When Co₃Ni₃Sn₄TeS₃ in Cm, monoclinic (-2.4% uniaxial deformation along [010]) is calculated with PBE, the density of states within about 0.4 eV of the Fermi level is 0.643 states/eV per atom, the energy relative to the unstrained cell is 3.372 meV/atom and the uniaxial stress, positive in tension is -2.833 GPa.

When Ta₃Nb₃C₂N₄ in Pm, monoclinic (-1.5% equibiaxial strain in (010), other strain components zero) is calculated with PBEsol, the density of states within about 0.4 eV of the Fermi level is 0.236 states/eV per atom.

When Ti₂NbMoAl₁₂ in Pmmm, orthorhombic is calculated with PBE, the density of states within about 0.4 eV of the Fermi level is 0.290 states/eV per atom.

We ran rVV10 on W2Mo2SeTe7 in Pm (+2.25% shear strain between [010] and [001]) and found that its density of states within about 0.4 eV of the Fermi level is 0.317 states/eV per atom, its energy relative to the unstrained cell is 0.845 meV/atom and its shear stress is 0.453 GPa.

When ZnC₂S₄ in P2₁/c, monoclinic (-0.5% uniaxial deformation along [001]) is calculated with LDA, the density of states within about 0.4 eV of the Fermi level is 0.254 states/eV per atom.

We ran r²SCAN+rVV10 on Sn₂SiGeSe₈ in P1̄, triclinic (4 GPa) and found that its density of states within about 0.4 eV of the Fermi level is 0.252 states/eV per atom.

We ran PBEsol on HfNbN₂ in Cm, monoclinic (+2% equibiaxial strain in (001), other strain components zero) and found that its density of states within about 0.4 eV of the Fermi level is 0.357 states/eV per atom, its energy relative to the unstrained cell is 19.54 meV/atom and its mean in-plane stress, positive in tension is 13.80 GPa.

When Ta₆CN₂ in P3̄1c, trigonal is calculated with PBE, the density of states within about 0.4 eV of the Fermi level is 0.312 states/eV per atom and the energy relative to the P312 order is 0.173 meV/atom.